harmonic transition-state theory on RPBE//rev-vdW-DF2 run on reaction RuO₃(OH)* + H* → RuO₃* + H₂O* on the Al/Ru-terminated RuAl(110) surface (remark: the saddle is only one stage's, and another may be higher; DFT didn't follow the whole path) finished: log10 k_fwd (s⁻¹ per site, unit coverages) at 200 °C = -1.3, log10 k_fwd (s⁻¹ per site, unit coverages) at 300 °C = 1.0, log10 k_fwd (s⁻¹ per site, unit coverages) at 400 °C = 2.7, log10 of the reverse rate constant in s⁻¹ at 300 °C, per site at unit coverages = 3.5
harmonic transition-state theory on optB88-vdW//rev-vdW-DF2 run on reaction HCOOH* → CHOH* + O* on Ru(0001) precovered with 1.3 DMBD per nm², 1.59 nm² cell, dmbd: 2,3-dimethylbutadiene (remark: the same calculation in rev-vdW-DF2 missed its lab check on clean surfaces' barriers) finished: log10(k1/s⁻¹), forward step, T = 200 °C = 6.7, log10(k1/s⁻¹), forward step, T = 300 °C = 7.6, log10(k1/s⁻¹), forward step, T = 400 °C = 8.3
harmonic transition-state theory on RPBE//rev-vdW-DF2 run on reaction Mo(N(CH3)2)* + H* → Mo* + HN(CH3)2* on Mo/Si-terminated tetragonal MoSi2(110) (remark: the saddle is only one stage's, and another may be higher; DFT didn't follow the whole path) finished: log10 k_fwd (s⁻¹ per site, unit coverages) at 200 °C = -0.4, log10 k_fwd (s⁻¹ per site, unit coverages) at 300 °C = 1.8, log10 k_fwd (s⁻¹ per site, unit coverages) at 400 °C = 3.3, log10 of the reverse rate constant in s⁻¹ at 300 °C, per site at unit coverages = 9.0
harmonic transition-state theory on r²SCAN+rVV10//rev-vdW-DF2 run on the reaction Hf(NH)Cl3* + H* → Hf(NH)Cl2* + HCl* on Hf/N-terminated HfN(100) (remark: the same calculation in rev-vdW-DF2 missed its lab check on barriers; freeing the products takes more than this barrier; the path's real top is probably higher; only an estimate, as no saddle converged; a reactant or product has no intact minimum) finished: log10 k_fwd (s⁻¹ per site, unit coverages) at 200 °C = -22.9, log10 k_fwd (s⁻¹ per site, unit coverages) at 300 °C = -16.4, log10 k_fwd (s⁻¹ per site, unit coverages) at 400 °C = -11.8